monoclinic CaPb₄Te₅ (C2/m) by a fit to the RPA's screening (on r2SCAN's bands) -> inverse range of the screening 1.14 Å⁻¹
orthorhombic ordered Ge₀.₇₅Si₀.₂₅O₂ (Immm) by a fit to the RPA's screening (on r2SCAN's bands) -> inverse range of the screening 1.54 Å⁻¹
pyrochlore aluminium fluoride by a fit to the RPA's screening (on r2SCAN's bands) -> inverse range of the screening 1.43 Å⁻¹
monoclinic ordered InSe₀.₂₅S₀.₇₅ (Pm) by a fit to the RPA's screening (on r2SCAN's bands) -> inverse range of the screening 1.22 Å⁻¹
rhombohedral YAlF₆ (R-3) by a fit to the RPA's screening (on r2SCAN's bands) -> inverse range of the screening 1.43 Å⁻¹
α-MgH2 (P42/mnm) by a fit to the RPA's screening (on r2SCAN's bands) -> inverse range of the screening 1.18 Å⁻¹
trigonal Zn₄Ta₂O₉ (P-3c1) by a fit to the RPA's screening (on r2SCAN's bands) -> inverse range of the screening 1.44 Å⁻¹
monoclinic Ba₂MgO₃ (C2/c) by a fit to the RPA's screening (on r2SCAN's bands) -> inverse range of the screening 1.34 Å⁻¹
rhombohedral barium sulfite (BaSO₃) (R3m) by a fit to the RPA's screening (on r2SCAN's bands) -> inverse range of the screening 1.37 Å⁻¹
PbSn2S5 (Pnma) by a fit to the RPA's screening (on r2SCAN's bands) -> inverse range of the screening 1.22 Å⁻¹
tetragonal TlAgI₂ (I4/mcm) by a fit to the RPA's screening (on r2SCAN's bands) -> inverse range of the screening 1.20 Å⁻¹
Be2PdO3 (P42/mmc) by a fit to the RPA's screening (on r2SCAN's bands) -> inverse range of the screening 1.48 Å⁻¹
ZnBe2Se3 (I-4m2) by a fit to the RPA's screening (on r2SCAN's bands) -> inverse range of the screening 1.26 Å⁻¹
orthorhombic TmAcSc₂O₆ (Pmc2₁) by a fit to the RPA's screening (on r2SCAN's bands) -> inverse range of the screening 1.45 Å⁻¹
tetragonal ordered Ge₀.₇₅Si₀.₂₅S₂ (P-4) by a fit to the RPA's screening (on r2SCAN's bands) -> inverse range of the screening 1.24 Å⁻¹
Sr2PaP3 (C2/c) by a fit to the RPA's screening (on r2SCAN's bands) -> inverse range of the screening 1.25 Å⁻¹
orthorhombic PZT 50/50 (Pb₂ZrTiO₆) (Amm2) by a fit to the RPA's screening (on r2SCAN's bands) -> inverse range of the screening 1.38 Å⁻¹
monoclinic BaPbAl₄O₈ (P2₁) by a fit to the RPA's screening (on r2SCAN's bands) -> inverse range of the screening 1.31 Å⁻¹
monoclinic Zn₂Si₂As₃P (C2) by a fit to the RPA's screening (on r2SCAN's bands) -> inverse range of the screening 1.23 Å⁻¹
LiSbO2 (P21/c) by a fit to the RPA's screening (on r2SCAN's bands) -> inverse range of the screening 1.27 Å⁻¹
monoclinic Ba₂Sr₂AsPH₂ (P2₁) by a fit to the RPA's screening (on r2SCAN's bands) -> inverse range of the screening 1.16 Å⁻¹
monoclinic BiAsO₃ (P2₁/c) by a fit to the RPA's screening (on r2SCAN's bands) -> inverse range of the screening 1.28 Å⁻¹
Ca7Pb6La2Ge6Si3O34 (P-6) by a fit to the RPA's screening (on r2SCAN's bands) -> inverse range of the screening 1.31 Å⁻¹
chalcopyrite zinc silicon arsenide by a fit to the RPA's screening (on r2SCAN's bands) -> inverse range of the screening 1.22 Å⁻¹
NaNbO2 (P63/mmc) by a fit to the RPA's screening (on r2SCAN's bands) -> inverse range of the screening 1.39 Å⁻¹
zinc-blende ZnPo by a fit to the RPA's screening (on r2SCAN's bands) -> inverse range of the screening 1.14 Å⁻¹
trigonal BeHfN₂ (P3m1) by a fit to the RPA's screening (on r2SCAN's bands) -> inverse range of the screening 1.46 Å⁻¹
trigonal LaMg₂VN₄ (P3₁21) by a fit to the RPA's screening (on r2SCAN's bands) -> inverse range of the screening 1.35 Å⁻¹
gallium antimonide (GaSb) by a fit to the RPA's screening (on r2SCAN's bands) -> inverse range of the screening 1.15 Å⁻¹
orthorhombic AgAlTeSe (I2₁2₁2₁) by a fit to the RPA's screening (on r2SCAN's bands) -> inverse range of the screening 1.19 Å⁻¹
monoclinic Bi₄As₄O₁₁S (Pc) by a fit to the RPA's screening (on r2SCAN's bands) -> inverse range of the screening 1.29 Å⁻¹
RaTiO3 (R3m) by a fit to the RPA's screening (on r2SCAN's bands) -> inverse range of the screening 1.45 Å⁻¹